First-principles data

GGA-PBEsol run on bcc In finished: mean density of states in a window of roughly ±0.2 eV centred on EF = 0.468 states/eV per atom, Fermi-surface average of vF = 14.75 10⁵ m/s
GGA-PBEsol run on Ge₂NiPd(100) in Pmn2₁, no. 31, 5.3 Å slab finished: mean density of states in a window of roughly ±0.2 eV centred on EF = 0.442 states/eV per atom
optB86b-vdW run on CuSnO2 in P4mm, sheet, 3 layers (remark: doubtful: the k-mesh, or the interpolation on it, may be too coarse) finished: mean density of states in a window of roughly ±0.2 eV centred on EF = 0.387 states/eV per atom
GGA-PBE run on WAs2 in C2/m, (100) surface, 11.9 Å film finished: mean density of states in a window of roughly ±0.2 eV centred on EF = 0.560 states/eV per atom
PW91 run on CaCoMnP₂(100) in I-4m2, no. 119, 7.6 Å slab (remark: doubtful) finished: mean density of states in a window of roughly ±0.2 eV centred on EF = 0.751 states/eV per atom
GGA-PBEsol run on HfSe, (11-20) surface slab, ca. 9 Å thick, outermost selenium exchanged for oxygen finished: mean density of states in a window of roughly ±0.2 eV centred on EF = 0.548 states/eV per atom
PW91 run on rock salt InN(001), 14.1 Å slab finished: mean density of states in a window of roughly ±0.2 eV centred on EF = 0.077 states/eV per atom
GGA-PBE run on FePd(10-10) in R-3m, no. 166, 3.9 Å slab finished: mean density of states in a window of roughly ±0.2 eV centred on EF = 0.885 states/eV per atom, spin polarization near EF = -63.19 %, maximum site-projected spin moment = 3.217 Bohr magnetons
GGA-PBEsol run on In₃Ni₂(10-10) in P-3m1, no. 164, 11.3 Å slab finished: mean density of states in a window of roughly ±0.2 eV centred on EF = 0.497 states/eV per atom
GGA-PBE run on TaGe2 in P6222, (0001) surface, 17.9 Å film finished: mean density of states in a window of roughly ±0.2 eV centred on EF = 0.573 states/eV per atom
GGA-PBE run on NbW2Mo2 in Cm, (010) surface, 6.8 Å film finished: mean density of states in a window of roughly ±0.2 eV centred on EF = 1.038 states/eV per atom
vdW-DF-cx run on Co₂Fe in Cmcm, no. 63 finished: mean density of states in a window of roughly ±0.2 eV centred on EF = 1.296 states/eV per atom, spin polarization near EF = -15.40 %, maximum site-projected spin moment = 2.212 Bohr magnetons
r²SCAN run on Al₅NiPt₂Ru₂ in P4mm, no. 99 finished: mean density of states in a window of roughly ±0.2 eV centred on EF = 0.338 states/eV per atom
GGA-PBE run on WC-type MoN in P-6m2, (11-20) surface, 8.6 Å film finished: mean density of states in a window of roughly ±0.2 eV centred on EF = 0.626 states/eV per atom
GGA-PBEsol run on CSi₃(11-20) in R3m, no. 160, 6.7 Å slab finished: mean density of states in a window of roughly ±0.2 eV centred on EF = 0.339 states/eV per atom
PW91 run on AgLi₂P(0001) in P6₃/mmc, no. 194, 3.8 Å slab finished: mean density of states in a window of roughly ±0.2 eV centred on EF = 0.051 states/eV per atom